crystal	case	functional	remark	result
H-covered Si(001)-2×1, strained by −3.0% in its plane	reaction Ge (second layer) + Si (top layer) → Ge (top layer) + Si (second layer) (direct exchange between the top two layers; the two bonded atoms swap places directly, with no adatom or vacancy to help), 2.22 nm² cell	rev-vdW-DF2//r2SCAN+rVV10	not checked against measurements	activation barrier 3.00 eV; reverse barrier 2.92 eV
β-Si3N4(0001) with 6.0 OH and 6.0 NH per nm²	etch step (*N)2(*NH)Si(OH) + H2O(g) → (*N)(*NH)Si(OH)2 + *NH (H2O breaking the Si-N back bond (to *N)), 1.50 nm² cell	rev-vdW-DF2//r2SCAN+rVV10	r2SCAN+rVV10 missed its lab check on barriers; the surface is metastable, as it has a lower form	activation barrier (from the adsorbed state) 1.90 eV; transition-state energy (relative to the separated reactants) 1.32 eV; reverse barrier 0.67 eV
α-cristobalite SiO2(101) with a surface F concentration of 4.9 × 10¹⁴ atoms/cm²	etch step (*O)2SiF2 + CHF3(g) → (*O)SiF3 + *OCHF2 (CHF3 breaking the Si-O back bond; once the site has reacted with 1 HF), simulation cell of 1.63 nm²	HSE06-D3(BJ)//r2SCAN+rVV10	r2SCAN+rVV10 missed its lab check on barriers	activation barrier (from the adsorbed state) 2.92 eV; transition-state energy (relative to the separated reactants) 2.75 eV; reverse barrier 2.49 eV; overall barrier (largest rise from any state to a later one) 2.92 eV
H/Si(100)-(2×1) at one H per dimer atom	reaction MoCl5 → MoCl4* + Cl* (opening one of the surface's Si-Si bonds), A = 1.18 nm² per cell	r2SCAN+rVV10	this method missed its lab check on barriers; a lower path may exist	activation barrier (from the adsorbed state) 1.11 eV; transition-state energy (relative to the separated reactants) 0.37 eV
a-Al2O3 with an OH site density of 7.2 sites/nm²	reaction O-H* + SiMe2(NMe2)2 → O-SiMe2(NMe2)* + HNMe2 (SiMe2(NMe2)2 = bis(dimethylamino)dimethylsilane), A = 1.11 nm² per cell	ωB97M-V//r2SCAN+rVV10	r2SCAN+rVV10 missed its lab check on barriers; a higher saddle may lie on the way; one patch of a glass that a learned potential made; the slab has a lower form	activation barrier (from the adsorbed state) 1.01 eV; transition-state energy (relative to the separated reactants) -0.51 eV
Si(001)-(2×1) with H on the surrounding sites and one subsurface C atom right under the reaction site	reaction Cl* + H* → HCl(g) (recombinative desorption) at the two atoms of one dimer (Si-Cl and Si-H), A = 2.36 nm² per surface cell	RPBE//r2SCAN+rVV10	r2SCAN+rVV10 missed its lab check on barriers; no saddle was found	activation barrier 2.49 eV
bare Cu(111)	reaction SiH(NMe2)3 → SiH(NMe2)2* + NMe2* (SiH(NMe2)3 = tris(dimethylamino)silane), 0.88 nm² cell	RPBE//r2SCAN+rVV10	r2SCAN+rVV10 missed its lab check on barriers	activation barrier (from the adsorbed state) 1.28 eV; transition-state energy (relative to the separated reactants) 2.46 eV